First-principles data

- VMoIr6 (P-6m2), neutral Ir vacancy (site 2 of 2), 24-atom cell, from the pure elements: DFT (LDA) (remark: doubtful: it includes the strain energy of another functional's geometry) formation energy 3.67 eV
- BiNa$_{2}$Cs (R$\bar{3}$m), neutral Cs vacancy defect (VCs), 32-atom cell, from the pure elements: DFT (r2SCAN) formation energy 1.54 eV
- HgSnCs$_{2}$Br$_{6}$ (Fm$\bar{3}$m), neutral Sn interstitial (Sn$_{\mathrm{i}}$), 40-atom cell, from the pure elements: r²SCAN+D3(BJ) (remark: doubtful) formation energy 1.75 eV
- Zn$_{2}$CuRu (C2/m), neutral Ru vacancy defect (VRu), 36-atom cell, from the pure elements: hybrid DFT (HSE06) (remark: doubtful: it includes the strain energy of another functional's geometry) formation energy 0.93 eV
- Mo$_{3}$TiS$_{5}$Se$_{3}$ (Cm), neutral S vacancy defect (VS) (site 4 of 5), 24-atom cell, from the pure elements: HSE06+D3(BJ) (remark: doubtful: it includes the strain energy of another functional's geometry) formation energy 4.02 eV
- TiScN (Pnma), neutral Sc antisite on the Ti site (ScTi), 24-atom cell, from the pure elements: DFT (r2SCAN) formation energy 0.07 eV
- ScSb$_{3}$Se$_{3}$Te$_{3}$ (Cm), neutral Te vacancy defect (VTe) (site 1 of 3), 30-atom cell, from the pure elements: PET-OMAD-S+D3(BJ) (machine-learned potential) formation energy 1.37 eV
- Ga2AsSb (P21), neutral Ga vacancy (next to 3 As, 2 Ga and 1 Sb), 32-atom cell, from the pure elements: MACE-MPA-0 (machine-learned potential) formation energy 0.41 eV
- AlInYN$_{3}$ (P2$_{1}$), neutral Al antisite on the Y site (AlY), 36-atom cell, from the pure elements: DFT (LDA) (remark: doubtful: it includes the strain energy of another functional's geometry) formation energy 1.51 eV
- CuAg$_{2}$FrSe$_{2}$ (C2/m), neutral Ag vacancy defect (VAg), 24-atom cell, from the pure elements: DFT (r2SCAN) formation energy 1.24 eV
- Pt$_{3}$NbCa$_{2}$Ge$_{4}$ (P$\bar{4}$m2), neutral H in an interstitial position (H$_{\mathrm{i}}$), 30-atom cell, from the pure elements: hybrid DFT (HSE06) (remark: doubtful: it includes the strain energy of another functional's geometry) formation energy 0.20 eV
- Al$_{2}$In$_{3}$N$_{5}$ (R$\bar{3}$m), neutral In antisite on the Al site (InAl), 70-atom cell, from the pure elements: hybrid DFT (HSE06) (remark: doubtful: it includes the strain energy of another functional's geometry) formation energy 3.04 eV
- Zn$_{3}$Mg$_{2}$Se$_{3}$Te$_{2}$ (Cm), neutral Zn vacancy defect (VZn) (site 3 of 3), 30-atom cell, from the pure elements: DFT (r2SCAN) formation energy 3.43 eV
- PbScBa$_{2}$O$_{6}$ (Fm$\bar{3}$m), neutral C in an interstitial position (C$_{\mathrm{i}}$), 30-atom cell, from the pure elements: r²SCAN+rVV10 formation energy -2.94 eV
- Ga$_{2}$ZnY (P4/mmm), neutral Zn antisite on the Y site (ZnY), 32-atom cell, from the pure elements: PET-MAD-S 1.6 (machine-learned potential) formation energy 3.09 eV
- Y10Sn3As3 (P-62m), neutral As-on-Sn antisite, 32-atom cell, from the pure elements: MACE-MPA-0 (machine-learned potential) formation energy -0.83 eV
- Pd12Au3Sb (P4/mmm), neutral Pd vacancy (site 4 of 5), 32-atom cell, from the pure elements: DFT (r2SCAN) formation energy 1.08 eV
- Ca$_{5}$P$_{3}$H (P6$_{3}$/mcm), neutral P vacancy defect (VP), 36-atom cell, from the pure elements: r²SCAN+rVV10 formation energy 4.68 eV
- Al$_{10}$Cu$_{2}$Pt$_{3}$ (I4/mmm), neutral Al vacancy defect (VAl) (next to 4 Cu), 30-atom cell, from the pure elements: DFT (r2SCAN) formation energy 2.35 eV
- In$_{4}$CuAu (P4/mmm), neutral Cu vacancy defect (VCu), 24-atom cell, from the pure elements: hybrid DFT (HSE06) (remark: doubtful: it includes the strain energy of another functional's geometry) formation energy 0.65 eV
- Pb$_{4}$Mg$_{3}$S$_{7}$ (R$\bar{3}$m), neutral S vacancy defect (VS) (site 2 of 4), 42-atom cell, from the pure elements: r²SCAN+rVV10 (remark: doubtful: it includes the strain energy of another functional's geometry) formation energy 2.24 eV
- GaAl3Sb4 (I-42m), neutral Sb vacancy, 32-atom cell, from the pure elements: r²SCAN+SOC (remark: doubtful: it includes the strain energy of another functional's geometry) formation energy 3.51 eV
- Zn$_{2}$Hg$_{3}$Cd$_{3}$Se$_{8}$ (Cmm2), neutral Se vacancy defect (VSe) (next to 3 Hg and 1 Zn), 32-atom cell, from the pure elements: hybrid DFT (HSE06) (remark: doubtful: it includes the strain energy of another functional's geometry) formation energy 2.02 eV
- Sr$_{7}$Ba$_{2}$ (P$\bar{3}$1m), neutral Sr vacancy defect (VSr) (next to 6 Ba and 6 Sr), 27-atom cell, Sr-rich: DFT (PBEsol) (remark: doubtful) formation energy 0.90 eV